First-principles data

When zinc-blende SiGe is calculated with r2SCAN meta-GGA, the calculated band gap E_g is 0.8 eV. Experiment gives Si0.5Ge0.5 (alloy, amorphous) an optical gap of 1.45 eV (film, hydrogenated a-Si,Ge:H, about 50 at.% Ge, glow discharge, Tauc plot).
When kesterite CZGeSe ((001)-plane biaxial strain: -0.75%) is calculated with PET-OMat-S+D3(BJ) (machine-learned potential), the energy relative to the unstrained structure is 0.557 meV atom⁻¹ and the mean biaxial stress (tension positive) is -0.553 GPa.
We ran PET-MAD-S 1.6+D3(BJ) (machine-learned potential) on MgZn4S3Se2 (R3m) (-0.8% biaxial strain in the (0001) plane) and found that its volume is 21 Å³/atom.
We ran DFT (PBE) on L11 PtCu (R-3m) and found that its volume is 14 Å³/atom.
When W2MoGe3Si3 (Cm, no. 8) ((001)-plane biaxial strain: -1.5%) is calculated with SevenNet-l3i5 (machine-learned potential), the volume is 14 Å³/atom.
When a nanosheet of Sc2Te3 (scandium sesquitelluride) is calculated with DFT (PBEsol), the calculated band gap E_g is 0.4 eV.
We ran MACE-MPA-0 (machine-learned potential) on TiTaN2O (Fmmm) and found that its enthalpy of formation is -1.4 eV/atom.
When W3MoSe8 (Pmm2, no. 25) ((010)-plane biaxial strain: +2%) is calculated with GFN1-xTB (tight binding), the volume is 20 Å³/atom.
When V4C3N (Pm-3m, no. 221) is calculated with DFT-LDA, the volume is 8 Å³/atom.
We ran r2SCAN meta-GGA on TiMo3N4 (P2/m) and found that its a is 4.933 Å, its cell length b is 2.858 Å, its unit-cell parameter c is 5.621 Å, its D_calc is 8.207 g/cm3, its average nearest-neighbor distance ⟨d_NN⟩ is 2.150 Å and its interaxial angle β in the conventional cell is 90.16 degrees.
We ran DFT (PBE) on VInO3 (R3c) and found that its density of states N(E) averaged over approximately E_F ± 0.2 eV is 0.647 states/eV per atom and its spin polarization around the Fermi energy is 97.92 %.
When SnGeS2Se2 (P3m1, no. 156) is calculated with optB88-vdW, the volume is 24 Å³/atom.
We ran r2SCAN meta-GGA on AlGaO3 (R3c, no. 161) and found that its static dielectric constant κ is 12.
When high quartz (silicon(IV) oxide) (under uniaxial strain of -3% in the [1-100] direction) is calculated with DFT (PBEsol), the electron effective mass is 0.52 m0. Experimentally, SiO2 (amorphous) has an electron mass of 0.5 m_e (film, tunnelling effective mass, thermally grown thin oxide, Fowler-Nordheim tunnelling).
We ran PET-OMat-S (machine-learned potential) on Ta3W2C5 (C2/m, no. 12) and found that its volume is 11 Å³/atom.
When Mg2CdZnO4 (P3m1, no. 156) is calculated with DFT-LDA, the calculated band gap E_g is 0.8 eV.